DFT results

monoclinic (P21/c) HfO2 with Al on 12.5% of the cation sites and compensating vacancies on 3.12% of the O sites, clamped to the polar phase's (111) plane at +2% biaxial strain, in its own lowest orientation, one quasi-random Hf28Al4O62 cell | PBEsol (remark: not checked against measurements; the monoclinic phase is strongly distorted) | εr^S (static, mean) 24.3 | static out-of-plane κ at fixed strain, long axis ≈55° and twofold axis ≈55° from the film normal, normal within its acute angle 19.3 | ε∞ (mean) 4.68 | smallest eigenvalue of the static εr tensor at zero strain change 17.0 | middle principal static relative permittivity at fixed strain 22.7 | maximum principal value of the clamped static dielectric tensor (constant strain) 33.2
polar orthorhombic (Pca21) ZrO2 with La on 12.5% of the cation sites, Ce on 6.25% of the cation sites and compensating vacancies on 3.12% of the O sites, stress-free, one quasi-random Zr26La4Ce2O62 cell | r2SCAN+rVV10 (remark: the polar phase is strongly distorted) | εr^S (static, mean) 29.4 | εaa(0) at fixed strain, a being the long axis 25.1 | clamped static relative permittivity along b 29.4 | static dielectric constant along the polar c axis at fixed strain 33.8
orthorhombic Pca2_1 ZrO₂ doped with Ge on 6.25% of the cation sites, with uncompensated vacancies on 1.56% of the O sites, zero pressure, one Zr₃₀Ge₂O₆₃ SQS | r2SCAN+rVV10 (remark: not checked against measurements) | εr^S (static, mean) 26.4 | ε∞ (mean) 5.07 | εaa(0) at fixed strain, a being the long axis 23.1 | clamped static relative permittivity along b 27.1 | static dielectric constant along the polar c axis at fixed strain 28.9
HfO₂:Y,Sc (P21/c monoclinic), Y on 3.12% and Sc on 3.12% of cation sites, compensating vacancies on 1.56% of O sites, zero pressure, one Hf₃₀YScO₆₃ SQS | r2SCAN+rVV10 | εr^S (static, mean) 17.1 | smallest eigenvalue of the static εr tensor at zero strain change 14.3 | middle principal static relative permittivity at fixed strain 17.8 | maximum principal value of the clamped static dielectric tensor (constant strain) 19.1
tetragonal (P42/nmc) Hf₀.₅Zr₀.₅O₂:Ga with Ga at a cation-site fraction of 18.8% and compensating V_O at an O-site fraction of 4.69%, zero pressure, one Hf₁₃Zr₁₃Ga₆O₆₁ SQS | PBEsol (remark: the same calculation in r2SCAN+rVV10 missed its lab check; the tetragonal cell is distorted, and is tetragonal only on average) | εr^S (static, mean) 26.5 | smallest eigenvalue of the static εr tensor at zero strain change 19.9 | middle principal static relative permittivity at fixed strain 28.0 | maximum principal value of the clamped static dielectric tensor (constant strain) 31.6
anatase TiO₂ co-doped with 1 La on Ti and 1 F on O sites per 8 formula units, lowest-energy configuration found, relaxed at zero stress, space group Cm, ideal anatase axes a ≤ b, single domain, clamped, 0 K | r2SCAN+rVV10 with PBEsol's Born charges and ε∞ (remark: this method missed its lab check; a very soft mode makes the permittivity uncertain along one axis; functionals give different space groups; the cell is polar, so this may be a frozen ferroelectric's response) | average static permittivity ⟨εs⟩ 79.4 | total (electronic + ionic) dielectric constant along a 34.5 | static εr along b 177 | static dielectric tensor component εcc 27.1
Pca2₁ Hf₀.₅Zr₀.₅O₂, (111) film, 0% epitaxial strain, one Hf₁₆Zr₁₆O₆₄ SQS supercell | LDA (remark: not checked against measurements) | εr^S (static, mean) 22.7 | κ along the surface normal of the film (static, fixed strain) 22.8 | ε∞ (mean) 5.33 | εaa(0) at fixed strain, a being the long axis 20.1 | clamped static relative permittivity along b 25.1 | static dielectric constant along the polar c axis at fixed strain 23.0
monoclinic (P21/c) ZrO2 with Y on 12.5% of the cation sites, Ti on 6.25% of the cation sites and compensating vacancies on 3.12% of the O sites, stress-free, one quasi-random Zr26Y4Ti2O62 cell | PBEsol | εr^S (static, mean) 21.2 | smallest eigenvalue of the static εr tensor at zero strain change 17.1 | middle principal static relative permittivity at fixed strain 21.8 | maximum principal value of the clamped static dielectric tensor (constant strain) 24.7
P42/nmc-phase ZrO₂ with 12.5% La and 6.25% Si cation substitution, compensated by vacancies on 3.12% of the O sites, zero pressure, one Zr₂₆La₄Si₂O₆₂ SQS | PBEsol (remark: the same calculation in r2SCAN+rVV10 missed its lab check; the tetragonal cell is distorted, and is tetragonal only on average) | εr^S (static, mean) 28.3 | smallest eigenvalue of the static εr tensor at zero strain change 26.4 | middle principal static relative permittivity at fixed strain 27.5 | maximum principal value of the clamped static dielectric tensor (constant strain) 31.0
t-HfO₂ (space group P42/nmc) with 6.25% Sc on cation sites, 1.56% compensating V_O and 1.56% uncompensated V_O, each per O site, zero pressure, one Hf₃₀Sc₂O₆₂ SQS | PBEsol (remark: the same calculation in r2SCAN+rVV10 missed its lab check; the tetragonal cell is distorted, and is tetragonal only on average) | εr^S (static, mean) 30.2 | smallest eigenvalue of the static εr tensor at zero strain change 21.5 | middle principal static relative permittivity at fixed strain 30.9 | maximum principal value of the clamped static dielectric tensor (constant strain) 38.2
monoclinic (P21/c) ZrO2 with Tb on 6.25% of the cation sites and compensating vacancies on 1.56% of the O sites, stress-free, one quasi-random Zr30Tb2O63 cell | r²SCAN | εr^S (static, mean) 19.8 | smallest eigenvalue of the static εr tensor at zero strain change 16.8 | middle principal static relative permittivity at fixed strain 20.5 | maximum principal value of the clamped static dielectric tensor (constant strain) 22.2
Hf₀.₅Zr₀.₅O₂:Ga (6.25 cat%) in the monoclinic P21/c phase with compensating V_O on 1.56% of sites, in-plane cell vectors of the polar phase's (111) plane scaled by +3% biaxial strain, own orientation of lowest energy, one special quasi-random Hf₁₅Zr₁₅Ga₂O₆₃ cell | LDA (remark: not checked against measurements) | εr^S (static, mean) 21.1 | static permittivity normal to the film at fixed strain, with its long axis at about 55° to the film's normal, its twofold axis at about 55° to the film's normal and the normal within its obtuse angle 20.9 | ε∞ (mean) 5.22 | smallest eigenvalue of the static εr tensor at zero strain change 18.7 | middle principal static relative permittivity at fixed strain 20.4 | maximum principal value of the clamped static dielectric tensor (constant strain) 24.2
polar orthorhombic (Pca21) ZrO2 with Al on 6.25% of the cation sites, Ce on 3.12% of the cation sites and compensating vacancies on 1.56% of the O sites, stress-free, one quasi-random Zr29Al2CeO63 cell | r²SCAN | εr^S (static, mean) 27.7 | εaa(0) at fixed strain, a being the long axis 22.1 | clamped static relative permittivity along b 29.0 | static dielectric constant along the polar c axis at fixed strain 32.1
monoclinic P21/c ZrO₂ doped with 25% Sn on the cation sites, zero pressure, one Zr₂₄Sn₈O₆₄ SQS | LDA | εr^S (static, mean) 19.9 | smallest eigenvalue of the static εr tensor at zero strain change 15.8 | middle principal static relative permittivity at fixed strain 19.6 | maximum principal value of the clamped static dielectric tensor (constant strain) 24.2
polar orthorhombic Hf₀.₅Zr₀.₅O₂ (space group 29) with cation-site Ca at 3.12% and compensating O vacancies on 1.56% of the O sublattice, (001) film, -1% epitaxial strain, one Zr₁₆Hf₁₅CaO₆₃ SQS supercell | r²SCAN (remark: not checked against measurements) | εr^S (static, mean) 22.8 | κ along the surface normal of the film (static, fixed strain) 24.9 | ε∞ (mean) 4.82 | εaa(0) at fixed strain, a being the long axis 19.8 | clamped static relative permittivity along b 23.7 | static dielectric constant along the polar c axis at fixed strain 24.9
tetragonal (P42/nmc) Hf0.5Zr0.5O2 with Gd on 6.25% of the cation sites, Ce on 3.12% of the cation sites and compensating vacancies on 1.56% of the O sites, stress-free, one quasi-random Zr15Hf14Gd2CeO63 cell | r2SCAN+rVV10 (remark: this method missed its lab check) | εr^S (static, mean) 44.4 | smallest eigenvalue of the static εr tensor at zero strain change 22.4 | middle principal static relative permittivity at fixed strain 44.9 | maximum principal value of the clamped static dielectric tensor (constant strain) 65.9
polar orthorhombic ZrO₂ (space group 29) with cation-site Mg at 3.12% and compensating O vacancies on 1.56% of the O sublattice, (111) film, +1% epitaxial strain, one Zr₃₁MgO₆₃ SQS supercell | r2SCAN+rVV10 (remark: not checked against measurements) | εr^S (static, mean) 26.1 | κ along the surface normal of the film (static, fixed strain) 25.9 | ε∞ (mean) 4.97 | εaa(0) at fixed strain, a being the long axis 21.6 | clamped static relative permittivity along b 27.8 | static dielectric constant along the polar c axis at fixed strain 28.9
orthorhombic Pca2_1 Hf₀.₅Zr₀.₅O₂ doped with Ge on 6.25% of the cation sites, with uncompensated vacancies on 1.56% of the O sites, zero pressure, one Hf₁₅Zr₁₅Ge₂O₆₃ SQS | r²SCAN (remark: not checked against measurements) | εr^S (static, mean) 24.4 | ε∞ (mean) 4.88 | εaa(0) at fixed strain, a being the long axis 21.3 | clamped static relative permittivity along b 25.8 | static dielectric constant along the polar c axis at fixed strain 25.9
Hf₀.₅Zr₀.₅O₂:Lu (6.25 cat%) in the monoclinic P21/c phase with compensating V_O on 1.56% of sites, in-plane cell vectors of the polar phase's (111) plane scaled by 0% biaxial strain, own orientation of lowest energy, one special quasi-random Hf₁₅Zr₁₅Lu₂O₆₃ cell | LDA (remark: not checked against measurements; the monoclinic phase is strongly distorted) | εr^S (static, mean) 24.9 | static out-of-plane κ at fixed strain, long axis ≈55° and twofold axis ≈55° from the film normal, normal within its acute angle 23.0 | ε∞ (mean) 5.08 | smallest eigenvalue of the static εr tensor at zero strain change 17.2 | middle principal static relative permittivity at fixed strain 23.8 | maximum principal value of the clamped static dielectric tensor (constant strain) 33.8
tetragonal HfO₂ (P42/nmc), polar-phase (101) in-plane lattice, ε∥ = -1%, this phase in its lowest-energy epitaxial orientation | PBEsol (remark: the same calculation in r2SCAN+rVV10 missed its lab check; functionals disagree widely) | εr^S (static, mean) 64.0 | static permittivity normal to the film at fixed strain, with its fourfold axis at about 45° to the film's normal 60.3 | smallest eigenvalue of the static εr tensor at zero strain change 17.8 | middle principal static relative permittivity at fixed strain 78.1 | maximum principal value of the clamped static dielectric tensor (constant strain) 96.1
polar orthorhombic (Pca21) ZrO2 with Si on 6.25% of the cation sites, (001) film at -3% biaxial strain, one quasi-random Zr30Si2O64 cell | r2SCAN+rVV10 (remark: not checked against measurements) | εr^S (static, mean) 23.4 | κ along the surface normal of the film (static, fixed strain) 27.4 | ε∞ (mean) 4.99 | εaa(0) at fixed strain, a being the long axis 20.0 | clamped static relative permittivity along b 22.8 | static dielectric constant along the polar c axis at fixed strain 27.4
polar orthorhombic HfO₂ (space group 29) with cation-site Sr at 3.12% and compensating O vacancies on 1.56% of the O sublattice, (001) film, 0% epitaxial strain, one Hf₃₁SrO₆₃ SQS supercell | r2SCAN+rVV10 (remark: not checked against measurements) | εr^S (static, mean) 21.0 | κ along the surface normal of the film (static, fixed strain) 22.0 | ε∞ (mean) 4.68 | εaa(0) at fixed strain, a being the long axis 18.9 | clamped static relative permittivity along b 22.2 | static dielectric constant along the polar c axis at fixed strain 22.0
tetragonal (P42/nmc) Hf₀.₅Zr₀.₅O₂:La with La at a cation-site fraction of 12.5% and compensating V_O at an O-site fraction of 3.12%, in-plane cell vectors of the polar phase's (001) plane scaled by 0% biaxial strain, own orientation of lowest energy, one special quasi-random Hf₁₄Zr₁₄La₄O₆₂ cell | r²SCAN (remark: the same calculation in r2SCAN+rVV10 missed its lab check; the tetragonal cell is distorted, and is tetragonal only on average) | εr^S (static, mean) 30.3 | out-of-plane static permittivity at fixed strain, fourfold axis in plane 31.2 | smallest eigenvalue of the static εr tensor at zero strain change 27.8 | middle principal static relative permittivity at fixed strain 30.7 | maximum principal value of the clamped static dielectric tensor (constant strain) 32.3
tetragonal (P42/nmc) Hf₀.₅Zr₀.₅O₂:Mg with Mg at a cation-site fraction of 3.12% and compensating V_O at an O-site fraction of 1.56%, in-plane cell vectors of the polar phase's (111) plane scaled by -1% biaxial strain, own orientation of lowest energy, one special quasi-random Zr₁₆Hf₁₅MgO₆₃ cell | r2SCAN+rVV10 (remark: this method missed its lab check; the tetragonal cell is distorted, and is tetragonal only on average) | εr^S (static, mean) 35.5 | static permittivity normal to the film at fixed strain, with its fourfold axis at about 55° to the film's normal 37.6 | smallest eigenvalue of the static εr tensor at zero strain change 20.2 | middle principal static relative permittivity at fixed strain 40.3 | maximum principal value of the clamped static dielectric tensor (constant strain) 45.9
Ga-Nb co-doped m-Hf₀.₅Zr₀.₅O₂ (P21/c), 12.5 cat% Ga and 12.5 cat% Nb, zero pressure, one Hf₁₂Zr₁₂Ga₄Nb₄O₆₄ SQS | r²SCAN | εr^S (static, mean) 20.9 | smallest eigenvalue of the static εr tensor at zero strain change 17.3 | middle principal static relative permittivity at fixed strain 21.6 | maximum principal value of the clamped static dielectric tensor (constant strain) 23.8
monoclinic (P21/c) ZrO2 with Ga on 3.12% of the cation sites and Ta on 3.12% of the cation sites, stress-free, one quasi-random Zr30GaTaO64 cell | r²SCAN | εr^S (static, mean) 20.4 | smallest eigenvalue of the static εr tensor at zero strain change 16.9 | middle principal static relative permittivity at fixed strain 21.3 | maximum principal value of the clamped static dielectric tensor (constant strain) 23.0
Hf₀.₅Zr₀.₅O₂:La,Ce (P21/c monoclinic), La on 12.5% and Ce on 6.25% of cation sites, compensating vacancies on 3.12% of O sites, zero pressure, one Hf₁₃Zr₁₃La₄Ce₂O₆₂ SQS | PBEsol | εr^S (static, mean) 21.6 | smallest eigenvalue of the static εr tensor at zero strain change 18.9 | middle principal static relative permittivity at fixed strain 22.0 | maximum principal value of the clamped static dielectric tensor (constant strain) 23.9
polar orthorhombic (Pca21) HfO2 with La on 6.25% of the cation sites and compensating vacancies on 1.56% of the O sites, (111) film at -2% biaxial strain, one quasi-random Hf30La2O63 cell | r2SCAN+rVV10 (remark: not checked against measurements) | εr^S (static, mean) 21.5 | κ along the surface normal of the film (static, fixed strain) 23.7 | ε∞ (mean) 4.72 | εaa(0) at fixed strain, a being the long axis 20.0 | clamped static relative permittivity along b 21.9 | static dielectric constant along the polar c axis at fixed strain 22.5
rutile TiO2 with 1 Zn for Ti and 1 O vacancy in 16 formula units, lowest arrangement found, stress-free, space group Cm, the ideal rutile cell's axes a ≤ b, single domain at 0 K and fixed strain | PBEsol (remark: the same calculation in r2SCAN+rVV10 missed its lab check; the cell is polar, so this may be a frozen ferroelectric's response; undoped rutile TiO2 comes out much too soft) | average static permittivity ⟨εs⟩ 215 | total (electronic + ionic) dielectric constant along a 206 | static εr along b 206 | static dielectric tensor component εcc 232
Al-W co-doped m-ZrO₂ (P21/c), 6.25 cat% Al and 3.12 cat% W, zero pressure, one Zr₂₉Al₂WO₆₄ SQS | HSE06 | εr^S (static, mean) 19.7 | smallest eigenvalue of the static εr tensor at zero strain change 16.4 | middle principal static relative permittivity at fixed strain 20.2 | maximum principal value of the clamped static dielectric tensor (constant strain) 22.4
ZrO₂:(Sc,F) in the polar Pca2₁ phase, 6.25% cation-site Sc and 3.12% anion-site F, zero pressure, one Zr₃₀Sc₂O₆₂F₂ SQS | r2SCAN+rVV10 | εr^S (static, mean) 24.2 | εaa(0) at fixed strain, a being the long axis 20.8 | clamped static relative permittivity along b 25.6 | static dielectric constant along the polar c axis at fixed strain 26.1
ZrO₂ in the tetragonal P42/nmc phase with 12.5% scandium and 12.5% niobium substitution on the cation sublattice, zero pressure, one Zr₂₄Sc₄Nb₄O₆₄ SQS | LDA (remark: the same calculation in r2SCAN+rVV10 missed its lab check) | εr^S (static, mean) 40.3 | smallest eigenvalue of the static εr tensor at zero strain change 22.2 | middle principal static relative permittivity at fixed strain 46.0 | maximum principal value of the clamped static dielectric tensor (constant strain) 52.6